Calculated properties

r²SCAN+rVV10 predicts that an unsupported 8-cation-layer (011) slab cleaved from ferroelectric o-Hf0.5Zr0.5O2 (Pca21) (polarization along c, alternating Hf and Zr planes, 2 O per 37 Å² cell on each surface replaced by 2 F each) (remark: not checked against measurements; includes the effect of the field from its faces' net charge; the bare film is only metastable) has an E(products) − E(reactants) per O replaced by 2 F when the clean slab reacts with HF and liberates H2O of -2.514 eV.

HSE06 ΔSCF on r²SCAN+rVV10 geometries gives a C atom (bonded to 2 C and N) of intact adsorbed aniline on TiO2(101) (anatase, clean surface) (θ = 0.86 nm⁻²) (remark: not checked against measurements) a C 1s binding energy minus that of C attached to N and 2 C in gas-phase C₆H₅NH₂ of -0.02 eV.

rev-vdW-DF2 on r²SCAN+rVV10 geometries gives one Ga atom on free-standing monolayer 1H-WSe2 with O in place of one Se of the upper face (remark: the same calculation in r2SCAN+rVV10 missed its lab check) a binding energy at the most stable site, relative to the free atom (positive = bound) of 1.21 eV, a saddle-point energy for permeation relative to the free atom of 2.75 eV, an energy at the most stable site relative to an adatom on the pristine sheet of -0.25 eV and an energy relative to an adatom on the pristine sheet at the transition state for passing through of 3.71 eV.

optB86b-vdW predicts that monolayer PtS2 on a polar monolayer of α-In2Se3-type Al2Te3 (2×2 on √3×√3 cells, rotated by 30°, the polar layer strained to fit, as the polar layer's dipole switches from away from PtS2 to toward it) (remark: not checked against measurements; rough, as the gap is nearly or fully closed) has a shift of the electrostatic potential in the vacuum above relative to that in the vacuum below of 2.398 V, a shift in CB offset, PtS2 edge minus polar-layer edge of -1.248 eV and a relative electrostatic potential shift ΔV_avg (PtS2 atomic-site average minus polar-layer atomic-site average) of 1.142 V.

r²SCAN+rVV10//rev-vdW-DF2 predicts that the reaction Si2H6* → 2 SiH3* on Co/Si-terminated CoSi(100) precovered with 3.2 Me-amd per nm² (1.56 nm² cell, Me-amd: N,N'-dimethylacetamidinate) (remark: the same calculation in rev-vdW-DF2 missed its lab check on clean surfaces' barriers; the layer has a lower arrangement that the search missed; the saddle has no imaginary mode on a rigid slab; the slab's lower magnetic state isn't used; the clean surface's cell may differ in width) has a transition-state energy relative to that on the clean surface, both referenced to the gas phase of 1.08 eV.

ωB97M-V/C-PCM//B3LYP-D4 predicts that the cleavage of the Ge–O bond by H3PO4 in water for the GeH(SiH3)2-OH cluster model of SiGe (microsolvated by 3 extra waters, 1 mol/L etchant, associative route) (remark: this method missed its lab check; the change with temperature is unreliable) has a per-bond log10 TST rate (rate in s⁻¹) for 1 M etchant at T = 80 °C of 4.6 and a per-bond log10 TST rate (rate in s⁻¹) for 1 M etchant at T = 160 °C of 4.4.

DD-PBE0 on HSE06 geometries gives Pt_Al in alpha-alumina (charge -1, spin 1, about C3 symmetry, nucleus: O with 3 Al at 1.79 to 1.92 Å and 1 Pt at 2.09 Å, 2.09 Å from the atom with the most spin, mean of 3 alike) an isotropic hyperfine parameter a for ¹⁷O of -33.9 MHz, a uniaxial hyperfine constant b of the oxygen-17 nucleus (A∥ = a + 2b) of -8.45 MHz, a ¹⁷O quadrupole coupling constant of 2.39 MHz and an integrated spin magnetization in the atom's Voronoi volume of 0.092 electrons.

CCSD(T)//ωB97X-D3(BJ) gives the gas-phase insertion reaction of SiCl2 with Ti(CH3)Cl3 giving Ti(SiCl2CH3)Cl3 (remark: the same calculation in ωB97M-V missed its lab check on transition metals' reaction enthalpies) a ΔH_rxn at 298 K of -153.7 kJ/mol.

HSE06 predicts that Mn_Ga-Li_Ga in GaN (gallium nitride) (charge +1, spin 1/2, about Cs symmetry, nucleus: Ga with 4 N at 1.92 to 2.03 Å, 3.2 Å from the atom with the most spin, mean of 2 alike) (remark: the ground state is unsure; may not be the lowest state of this charge; may be spin-contaminated) has a ⁶⁹Ga quadrupole coupling constant of 24.6 MHz, an asymmetry of the EFG tensor of 0.22, an integrated spin magnetization in the atom's Voronoi volume of 0.008 electrons, a s-orbital spin population in the atom's PAW sphere of 0.003 electrons and an integrated p spin density inside the atomic PAW sphere of 0.006 electrons.

optB88-vdW//rev-vdW-DF2 gives cyclo[C(CH3)(SiI)CHCHCHCH]* → (MeCp)* + SiI* on the Si-terminated HfSi(210) surface (axes b < c < a) (remark: not checked against measurements) a ΔE of reaction with adsorbates at infinite separation of -0.43 eV.

rev-vdW-DF2 predicts that near-surface F out-diffusion in Cu(111) (2.0 F/nm², most stable site at 2.15–4.3 Å depth → most stable site at depth ≤ 2.15 Å) (remark: not checked against measurements; a lower minimum on the inner side makes the barrier from there higher; the saddle leads to a state with a displaced host atom; not the effective barrier, as the route passes a lower minimum that would trap the atom) has a saddle-point energy relative to the initial site, ZPE not included of 0.11 eV.

HSE06 on r²SCAN geometries gives a Zn atom (bonded to 5 O; 3.28 Å from the defect) at an O vacancy holding two H (charge 0; as two H on metals; the missing O was bonded to 1 Ga and 3 Zn; nearest metals Ga at 1.6 Å, Zn at 2.1 Å, Zn at 2.2 Å, Zn at 2.7 Å and Zn at 3.4 Å) in In-Ga-Zn oxide (amorphous, 1:3:6 metal atomic ratio) (remark: such values missed their lab check; a learned potential made the glass) a nuclear quadrupole coupling constant C_Q of ⁶⁷Zn of 33.8 MHz.